Simulation summary

With r2SCAN+rVV10, we obtain for monoclinic In2Te6Zr3 [C2/m] a spectral position of the reflectivity minimum of 480 nm and a reflectance at the dip of 34 %.
Calculations on monoclinic Br6K2LiPu [P21/c] with r2SCAN+U yield a μ_Pu of 4.80 μ_B.
With DFT (r2SCAN), we obtain for orthorhombic AuEuGe [Imm2] a shortest Au–Ge bond length of 2.66 Å, a shortest Eu–Ge bond length of 3.12 Å and a shortest Eu–Au bond length of 3.14 Å.
With DFT (r2SCAN), we obtain for hexagonal IO6PbRb [P6322] a shortest I–O bond length of 1.90 Å, a shortest Pb–O bond length of 2.18 Å and a shortest Rb–O bond length of 2.90 Å.
With r2SCAN + SOC, we obtain for triclinic Li8O9Ta2 [P-1] a hole-band spin splitting of 0.00 meV, a valence-band spin-splitting strength αv of 0.00 eV Å, a conduction-band spin splitting of 0.00 meV and a CB spin-splitting coefficient α of 0.00 eV Å.
With DFT (r2SCAN), we obtain for tetragonal CuNb2 [P4/nmm] an optical dielectric constant (real part, 633 nm) of -2.2 and an Im(ε) at 633 nm of 28.
Calculations on MgAgAl3 [P-1] with DFT (r2SCAN) yield a V/N of 17.8 Å³/atom.
Calculations on triclinic ZnCl2·3H2O [P-1] with r2SCAN + SOC yield a hole-band spin splitting of 0.00 meV, a valence-band spin-splitting strength αv of 0.00 eV Å, a conduction-band spin splitting of 0.00 meV and a CB spin-splitting coefficient α of 0.00 eV Å.
With DFT (r2SCAN), we obtain for V2RuGa [Immm] a ⟨q_Bader⟩(V) of 0.66 e, a ⟨q_Bader⟩(Ru) of -1.19 e and a ⟨q_Bader⟩(Ga) of -0.13 e.
With DFT (r2SCAN), we obtain for rhombohedral gold oxychloride [R-3] an effective hole mass parallel to the ab plane of 8.9 m_0 and a c-axis hole mass mh,c of 7.4 m_0.
With r2SCAN+rVV10, we obtain for monoclinic CsRbSe5 [Cm] an electron effective mass m* of 0.61 m_0.
With DFT (r2SCAN), we obtain for monoclinic Au3InPd6 [P21/m] a Vzz(In) of 3.82 ×10²¹ V/m², an EFG asymmetry parameter η at the In site of 0.67, a magnitude of the In quadrupole coupling constant of 71.3 MHz and a highest In NQR frequency of 11.4 MHz.